First-principles data

1. ordered Mg0.25Cd0.25Zn0.5S (I-42m, no. 121): r2SCAN magnetic moment per atom 0.00 Bohr magnetons per atom